DFT results

Calculations on a surface Zr atom (bonded to 6 O, and to O of the adsorbate; 1.3 Å below the adsorbate-free surface's top heavy atom) beside intact adsorbed AlMe2(OiPr) on pristine monoclinic ZrO2(-111) (adsorbate coverage of 0.75 per nm²) with r2SCAN ΔSCF on r2SCAN+rVV10 geometries (remark: its lab check passed, but had no case like this; its calibration, in a metal, may not carry over; less sure for a transition metal in a compound) yield a core-level Zr 3d5/2 binding energy (from the vacuum level of the adsorbate-free surface, calibrated to one measured line) of 186.79 eV.